{"formula": "B2 ScRu", "sg": "Pm-3m", "xc": "rSCAN", "calculated E_gap [eV]": 0.00}
{"formula": "Cu4CoNiSn2", "sg": "Amm2", "case": "-1.2% uniaxial strain along [001]", "xc": "PBE", "calculated E_gap [eV]": 0.00}
{"formula": "GaAlN2", "sg": "P3m1", "case": "+3.6% biaxial strain in the (0001) plane", "xc": "HSE06@PBE", "calculated E_gap [eV]": 3.18}
{"formula": "CdSe2Sn", "sg": "P4/mmm", "case": "+2.4% uniaxial deformation along [001], cell otherwise fixed", "xc": "MS2", "calculated E_gap [eV]": 0.00}
{"formula": "spinel zinc thioaluminate", "xc": "LDA", "calculated E_gap [eV]": 2.29, "observed": "band gap 3.42 eV (spinel)"}
{"formula": "MgCdSe2", "sg": "P3m1", "xc": "GLLB-SC", "calculated E_gap [eV]": 2.79}
{"formula": "MoS6Sr2Ti", "sg": "I4/m", "xc": "PW91", "calculated E_gap [eV]": 0.00}
{"formula": "Pt2CoNi", "sg": "I-4m2", "case": "on the lattice of Fe2CoNi", "xc": "PBE", "calculated E_gap [eV]": 0.00}